* La$_2$Ni$_9$Sb [#65]: r²SCAN nearest neighbours (Ni–Ni) 2.42 Å, nearest neighbours (Ni–Sb) 2.52 Å, nearest neighbours (La–Ni) 2.83 Å
* Cd$_2$Os$_2$O$_7$ [#227]: r²SCAN sizes of spin moments (with spin-orbit coupling, Os) 1.01 μB
* Tl4La3NpS8 [R-3m]: r2SCAN+rVV10 mean electron effective mass 1.90 electron masses
* Mg$_2$Pt$_4$AlSi$_3$ [#115]: r²SCAN absorption of a small sphere in water (400 to 700 nm) 21 μm²/μm³, absorption of a small sphere in water (700 to 1350 nm) 5.4 μm²/μm³
* Na$_5$Nd$_4$Si$_4$O$_{16}$F [#82]: r²SCAN mean Bader charge (Na) 0.89 e, mean Bader charge (Nd) 2.27 e, mean Bader charge (Si) 3.30 e, mean Bader charge (O) -1.62 e, mean Bader charge (F) -0.86 e
* Y$_6$SbTe$_2$Se$_3$ [#12]: r2SCAN+rVV10 mean Bader charge (Y) 1.67 e, mean Bader charge (Sb) -1.86 e, mean Bader charge (Te) -1.47 e, mean Bader charge (Se) -1.73 e
* Ru2Al9 [P21/c]: r²SCAN mean Bader charge (Ru) -5.45 e, mean Bader charge (Al) 1.21 e
* TaVB4 [Immm]: r²SCAN quadrupole coupling size (V) 2.15 MHz, highest NQR line (V) 0.449 MHz, field gradient Vzz (B) 0.27 ×10²¹ V/m², field gradient's asymmetry (B) 0.30, quadrupole coupling size (B) 0.265 MHz, highest NQR line (B) 0.134 MHz
* RbLuF$_4$ [#63]: r²SCAN mean Bader basin volume (Rb) 27.0 Å³, mean Bader basin volume (Lu) 11.9 Å³, mean Bader basin volume (F) 17.9 Å³
* Ca$_2$Co$_2$SiC [#71]: HSE06 computed band gap 0.0 eV
* KPrS$_2$ [#166]: r2SCAN+rVV10 mean electron effective mass 0.56 electron masses
* Ni$_6$GaTe$_2$ [#107]: r²SCAN width of hyperbolic range 0.00 eV, mean interband ε2 from 800 to 2500 nm 49